DFT results

* HfO₂(001) (monoclinic, clean surface), surface Hf atom (bonded to 5 O, and to F and C of the adsorbate; 1.4 Å below the adsorbate-free surface's top heavy atom) beside reacted hexafluorobutadiene (split into C4F4 (on Hf and O) and 2 × F (on Hf)), θ = 0.95 nm⁻²: r2SCAN+rVV10 (remark: the surface is metastable, as it has a lower form; other products may be lower) smallest bonded Hf–O distance 2.04 angstrom, longest Hf–O bond length 2.43 angstrom, bond length between surface Hf and adsorbate F 2.11 angstrom, bond length between surface Hf and adsorbate C 2.34 angstrom